FeRhO3 [#167], random solid solution by HSE06 -> calculated band gap 2.2 eV
In0.75Ga0.25Se [#187], random solid solution by HSE06 -> calculated band gap 1.3 eV
MoSe1.778S0.222 [#194], random solid solution by HSE06 -> calculated band gap 1.4 eV
Hg0.371Cd0.629Te [#216], random solid solution by HSE06 -> calculated band gap 0.9 eV
InAs0.756Sb0.244 [F-43m], random alloy by HSE06 -> calculated band gap 0.3 eV
Bi2Mo3O12 [P21/c] by r²SCAN -> calculated band gap 2.9 eV; vs experimental value: band gap = 2.88 eV
BaZr0.762Ti0.238O3 [#221], random solid solution by HSE06 -> calculated band gap 4.3 eV
CaVRhO4 [P21/c], random alloy by HSE06 -> calculated band gap 2.7 eV